First-principles data

1. layered hexagonal (held flat) AlN with Ga on 83.3% of the cation sites, stress-free, one quasi-random Ga40Al8N48 cell: DFT (LDA) (remark: not checked against measurements) energy relative to the wurtzite phase 454.1 meV per formula unit
2. a-SiO₂ with an OH site density of 4.1 sites/nm², bis(2,4-dimethylpentadienyl)ruthenium adsorbed on a full inhibitor layer of acetic acid (bound by AcOH + OH* → C2H3O2* + H2O; 3.4 per nm²), less one molecule per cell,, 1.45 nm² of surface per supercell: r2SCAN+rVV10 (remark: not checked against measurements; one patch of a glass that a learned potential made; the slab has a lower form) molecular adsorption energy (negative if bound) -0.77 eV